First-principles data

At the r2SCAN+U level, BaCu$_{2}$RhF$_{8}$ (space group C2/m, No. 12) shows a Ba 5p orbital occupancy per atom of 6.0, a Ba 5p-band center vs. E$_{F}$ (occupied states) of -12.38 eV, a Cu 3d orbital occupancy per atom of 9.5, a Cu 3d-band center vs. E$_{F}$ (occupied states) of -3.00 eV, a Rh 4d orbital occupancy per atom of 7.1 and a Rh 4d-band center vs. E$_{F}$ (occupied states) of -3.19 eV.
According to r²SCAN, Ba2ReF8 (space group C2/m) has a ΔE$_{hull}$ of 43 meV atom⁻¹, a cohesive energy per atom of 5.06 eV atom⁻¹, a ρ of 5.07 g/cm3 and a SOC-corrected formation energy of -3.363 eV atom⁻¹.
At the HSE06 level, In$_{2}$NbCl$_{6}$ (space group P2$_{1}$/c, No. 14) shows a theoretical direct gap E$_{g}$^dir of 1.62 eV.
At the r2SCAN+U level, CuMnTaO$_{6}$ (space group P4$_{2}$nm, No. 102) shows an electron effective mass in the ab plane of 10 m_0 and an electron effective mass along c of 12 m_0.
According to r2SCAN+rVV10, Y$_{6}$PdTe$_{2}$ (space group P$\bar{6}$2m, No. 189) has an average net Bader charge per Y atom of 1.08 e, an average net Bader charge per Pd atom of -2.66 e and an average net Bader charge per Te atom of -1.87 e.
At the r²SCAN level, Ti$_{2}$MnPt (space group P4/mmm, No. 123) shows an imaginary dielectric function ε$_{2}$ (interband only) at 3 eV of 25 and an imaginary dielectric function ε$_{2}$ (interband only) at 5 eV of 11.
According to r²SCAN, Y$_{2}$Ir$_{3}$AlSi$_{4}$ (space group P$\bar{4}$m2, No. 115) has a volume per atom of 16.8 Å3/atom.
At the r²SCAN level, Sc$_{5}$Pb$_{3}$ (space group P6$_{3}$/mcm, No. 193) shows an average net Bader charge per Sc atom of 1.30 e and an average net Bader charge per Pb atom of -2.16 e.
At the r²SCAN level, MgRh$_{4}$Zn$_{2}$Al (space group P4/mmm, No. 123) shows a shear elastic modulus of 90.2 GPa, a modulus of elasticity of 232 GPa, a Poisson ratio (ν) of 0.28, a ρ of 9.08 g/cm3, a bulk modulus B of 180 GPa and a universal anisotropy of 0.21.
According to r²SCAN, ordered BaZn$_{2}$Ga$_{0.5}$Al$_{1.5}$ (space group P$\bar{4}$m2, No. 115) has an imaginary dielectric function ε$_{2}$ (interband only) at 3 eV of 14 and an imaginary dielectric function ε$_{2}$ (interband only) at 5 eV of 4.7.
At the r²SCAN level, Sr$_{3}$Pd$_{3}$Zn (space group Cmcm, No. 63) shows an intraband plasma frequency of 3.19 eV, a Fermi-surface rms average of v$_{F}$ of 4.95 ×10⁵ m/s, a bulk resistivity × electron mean free path of 25.2 ×10⁻¹⁶ Ω m², a ħω_p,min of 3.01 eV, a ħω_p (max) of 3.45 eV and an electrical resistivity times electron mean free path (ρ·λ) for transport along the best axis of 23.0 ×10⁻¹⁶ Ω m².
According to r2SCAN+rVV10, RuW$_{2}$Te$_{4}$ (space group P1, No. 1) has a shortest W–W bond length of 2.63 Å, a minimum Ru–Te interatomic distance of 2.64 Å and a minimum W–Te interatomic distance of 2.71 Å.